Calculated properties

β-Si3N4(0001) with 6.0 NH2 and 6.0 NH per nm², band of the rock of CH3 bonded to N (mixed with the antisymmetric N-C stretch of CH3 bonded to N; the 4th highest in wavenumber of 4 such; one mode per cell) at the reacting site after the step N-H* + SiMe3(NMe2) → N-SiMe2(NMe2)* + CH4, 1.5 nm² cell | r²SCAN+rVV10 (remark: not checked against measurements; the product may have lower forms) | infrared intensity (per cell, field normal to the surface) 0.3 km/mol
1T-HfS2 (P-3m1), B on S's site, with the pure elements as reservoirs | r²SCAN+rVV10 with HSE06 band edges (remark: not checked against measurements) | formation energy with Fermi level in mid gap 5.01 eV | most stable charge with Fermi level in mid gap 3 e
bare monoclinic-phase HfO2 (-111) substrate, C atom (in C9H24HfN3; bonded to 3 H and N; C-N 1.46 Å) of the adsorbed product of the step Hf(NEtMe)4 → Hf(NEtMe)3* + NEtMe*, surface coverage 0.76 nm⁻² | r²SCAN ΔSCF on r²SCAN+rVV10 geometries (remark: not checked against measurements; the product may have lower forms) | core-level C 1s binding-energy shift (relative to C bonded to 3 H and N in gaseous Hf(NEtMe)4, a mean over 4 such atoms) -0.33 eV | initial-state part of the C 1s shift (relative to C bonded to 3 H and N in gaseous Hf(NEtMe)4, a mean over 4 such atoms) 0.61 eV | final-state (screening) part of the C 1s shift (relative to C bonded to 3 H and N in gaseous Hf(NEtMe)4, a mean over 4 such atoms) -0.94 eV
amorphous oxide of In and Ga in the atomic ratio 1:1, O atom (bonded to 2 In and 1 Ga at 1.83 to 2.12 Å), melt-quench model no. 6, without defects | r²SCAN with semicore states (remark: such values missed their lab check; a learned potential made the glass) | quadrupole coupling C_Q of ¹⁷O -2.18 MHz
Al(CH2CHCH2)Cl2* → Al(CH2CHCH2)Cl* + Cl* on NiAl(100) | non-spin-polarized r²SCAN+rVV10//rev-vdW-DF2 in VASP (remark: the same calculation in rev-vdW-DF2 missed its lab check; these minima needn't be the lowest) | forward barrier from the local minimum just before the transition state 0.027 eV | reverse barrier from the local minimum just after the transition state 0.070 eV
MgO (Fm-3m), Ga on Mg's site next to a vacancy of Mg, charge 0, spin 1/2, about Cs symmetry, nucleus: O with 5 Mg at 2.13 to 2.23 Å, with the most spin | r²SCAN on HSE06 geometries (remark: HSE06, which gave the structure, may spread the hole too far; in a test radical the isotropic part was over 25% off the all-electron value) | isotropic ¹⁷O hyperfine coupling a -76.3 MHz | axial ¹⁷O hyperfine coupling b (A∥ = a + 2b) -90.2 MHz
α-cristobalite SiO2(101) with 4.9 single silanols per nm², band of the antisymmetric C-H stretch of CH2 bonded to C and O (the higher in wavenumber of 2 such; one mode per cell) at the reacting site after the step O-HfCl3* + glycol → O-HfCl2(OCH2CH2OH)* + HCl (earlier: HfCl4 binds at O-H and loses Cl as HCl), 1.6 nm² cell | rev-vdW-DF2 (remark: such values missed their lab check in r2SCAN+rVV10; the product may have lower forms) | harmonic wavenumber 3011 cm-1
Si(100)-(2×1), with one NH2 and one H on each dimer, and every NH2 on the same side of the row, band of the symmetric C-H stretch of CH3 bonded to Si (3 modes per cell) at the reacting site after the step N-H* + SiMe3(NMe2) → N-SiMe3* + HNMe2, 1.2 nm² cell | r²SCAN+rVV10 (remark: not checked against measurements; the product may have lower forms) | infrared intensity (per cell, field normal to the surface) 2.7 km/mol
gaseous IrCp(vtms), name: (cyclopentadienyl)(vinyltrimethylsilane)iridium | r²SCAN-D4//ωB97X-D3(BJ) (remark: not checked against measurements) | vertical ionization energy 6.38 eV | adiabatic ionization energy 6.19 eV | adiabatic electron affinity (the anion is rearranged) 0.93 eV | anion vertical detachment energy (the anion is rearranged) 1.34 eV
BaTiO3 (P4mm), tetragonal perovskite structure, in shear on (010) along [101], other stresses relaxed | GGA-PBEsol (remark: in r2SCAN the structure is unstable, or nearly so, even before it's strained; the structure may change to another form before the highest stress) | true shear stress (at 15.8% shear strain) 10.6 GPa | true shear stress (at 17.5% shear strain) 10.6 GPa | true shear stress (at 21% shear strain) 9.94 GPa
In-Ga-Zn oxide (amorphous, 4:1:1 metal atomic ratio), O atom (bonded to 4 In at 2.15 to 2.30 Å), melt-quench model no. 7, without defects | r²SCAN with semicore states (remark: such values missed their lab check; a learned potential made the glass) | quadrupole coupling C_Q of ¹⁷O -2.54 MHz
2-atom Ni cluster on the Pt(111) surface, best structure from the search, no reaction with the substrate | RPBE (remark: the same calculation in r2SCAN+rVV10 missed its lab check) | binding energy per atom against isolated adatoms (positive if bound) 0.04 eV | energy to detach one atom as an isolated adatom 0.08 eV | energy per atom relative to the bulk metal 0.70 eV | binding energy per atom against free atoms (positive if bound) 3.43 eV
rutile tin dioxide, C at the O position (C(O)), μ_tot(q = +5) = 1 μB, μ_tot(q = +4) = 0 μB, q = +4 in a metastable atomic configuration | r²SCAN (remark: it has rearranged away from the named sites; one charge is never the lowest (negative U); the same atoms are lower as another defect; an unsure charge correction; from an extrapolated curve; such barriers missed their lab check, and real ones can be far lower) | Marcus capture barrier (electron capture at charge +5) 0.15 eV | Marcus capture barrier (hole capture at charge +4) 0.05 eV
aqueous hydrolysis of the Si-O bond of the silicon cluster model SiH2(SiH3)-OH, model with 3 extra explicit waters, reacting associatively in pure water | DLPNO-CCSD(T)/CBS//B3LYP-D4 plus ωB97M-V/SMD solvation (remark: this method missed its lab check) | Gibbs energy barrier at 25 °C (largest rise from the reactants or any minimum reached first) 111.7 kJ/mol | log10 of the Eyring rate per bond in s⁻¹ (25 °C, in pure water) -6.8
hydroxylated (-111) face of monoclinic-phase ZrO2 bearing 4.5 bridging OH groups per square nanometer, C atom (bonded to H and 3 F) of intact adsorbed CHF3, surface coverage 0.75 nm⁻² | r²SCAN ΔSCF on r²SCAN+rVV10 geometries (remark: not checked against measurements) | initial-state part of the C 1s shift (relative to C bonded to H and 3 F in gaseous CHF3) 0.05 eV
gaseous RuO2F, name: fluorodioxoruthenium | CCSD(T)//ωB97X-D3(BJ) (remark: not checked against measurements; this method's vertical and adiabatic electronic energies are in an impossible order, so at least one is poor) | vertical ionization energy 10.86 eV